Simulation summary

We ran LAK on r²SCAN geometries on an O atom (bonded to 4 Zn; 3.81 Å from the defect) at an O vacancy (charge +2; the missing O was bonded to 1 Ga and 3 Zn; nearest metals Zn at 2.5 Å, Zn at 2.7 Å, Zn at 2.8 Å, Zn at 2.9 Å and Ga at 3.0 Å) in amorphous gallium-zinc oxide (1:2 Ga:Zn) (remark: such values missed their lab check; a learned potential made the glass; includes a lasting rearrangement of the glass) and found that its quadrupole coupling C_Q of ¹⁷O is -1.85 MHz.
We ran r²SCAN on chromium diffusion via vacancies in V2AlC (No. 194) (replacing aluminum, with an aluminum-site vacancy as its partner) (remark: this method missed its lab check; diffusion in real samples may be far faster) and found that its activation energy of diffusion with equilibrium vacancies (against bulk Al) is 4.03 eV.
We ran r²SCAN with semicore states on an O atom (bonded to 3 Ga at 1.84 to 1.90 Å) in amorphous indium-gallium oxide (1:2 In:Ga) (pristine structure from quench run 5) (remark: such values missed their lab check; a learned potential made the glass) and found that its quadrupole coupling C_Q of ¹⁷O is 6.83 MHz.
We ran PBEsol on r²SCAN+rVV10 geometries on a free-standing (0001) film of 7 cation layers cut from wurtzite (P63mc) AlN (2×2 cell, with 3 × (OH⁻ added on the positive face and H⁺ added on the negative face), doped with 1 La for Al per 33 Å² cell, dopants in the middle layers) (remark: not checked against measurements) and found that its solution energy (taking up rock-salt LaN and giving off wurtzite AlN) is 3.399 eV per La.
We ran HSE on the carbon self-interstitial in 3C-SiC (No. 216) (total magnetization (μB): 0 for q = +2, 1 for q = +1) and found that its mass-weighted displacement ΔQ between the charge states (+2/+1) is 1.08 amu^½ Å and its largest displacement of an atom between the charge states (+2/+1) is 0.08 Å.
When S on N's site next to a vacancy of N in wurtzite GaN (P63mc) (charge +1, spin 1/2, about C1 symmetry, nucleus: Ga with 3 N at 1.93 to 1.95 Å, with the most spin) is calculated with r²SCAN on HSE06 geometries, the quadrupole coupling eQVzz/h of ⁶⁹Ga is 37.2 MHz and the net spin on the atom (in its Voronoi cell) is 0.162 electrons.
When the aqueous oxidation of the Si-H bond of SiH-H on an edge of a ten-atom cage cut from silicon and capped with H, as on a (100) face (a cluster model of silicon) by H2O2 with F⁻ (3 additional explicit water molecules, 1 M preassociated etchant, stepwise oxidation) is calculated with ωB97M-V/C-PCM//B3LYP-D4 (remark: this method missed its lab check), the Gibbs energy barrier at 25 °C (largest rise from the reactants or any minimum reached first) is 122.5 kJ/mol and the log10 of the Eyring rate per bond in s⁻¹ (25 °C, 1 mol/L of preassociated etchant) is -8.7.
When C on O's site next to Ge on Zr's site in monoclinic ZrO2 (P21/c) (charge +1, spin 1/2, on the O site with 4 Zr at a mean 2.21 Å, about C1 symmetry, nucleus: Zr with 7 O at 2.01 to 2.43 Å, 3.39 Å from the atom with the most spin) is calculated with r²SCAN on HSE06 geometries (remark: this charge is never the stable one), the quadrupole coupling eQVzz/h of ⁹¹Zr is -39.0 MHz and the net spin on the atom (in its Voronoi cell) is 0.008 electrons.
When a complex of substitutional magnesium on the silicon site and substitutional magnesium on the silicon site in alpha-quartz SiO2 (charge state -1, total spin 1/2, approximate point group C1) is calculated with HSE, the net spin on all the Mg atoms is 0.00 electrons, the net spin on all the O atoms is 1.00 electrons and the net spin on all the Si atoms is 0.01 electrons.
We ran r²SCAN on Ni2Al3 (No. 164) (D5₁₃ (Ni2Al3 prototype)) and found that its Bader charge of Ni (on the site beside 8 Al and 3 Ni) is -2.64 e, its Bader charge of Al (on the site beside 5 Ni and 6 Al) is 1.72 e and its Bader charge of Al (on the site beside 6 Ni and 6 Al) is 1.83 e.
When interstitial fluorine (F_i) diffusion in W2C (No. 162) (F surrounded by 4 W and 3 C at the rate-determining saddle point for three-dimensional diffusion) is calculated with r²SCAN (remark: rough, from a coarse k-mesh), the relaxation volume is 12.1 Å³.
When OH-terminated MgO(111) (initial bridging hydroxyl density 13.1 nm⁻²) with HCl adsorbed at a coverage of 1.1 nm⁻² (surface area of 0.92 nm² per cell) is calculated with HSE06//r²SCAN+rVV10, the shift of the vacuum level from the unmodified surface (against the potential deep in the slab) is 2.41 eV.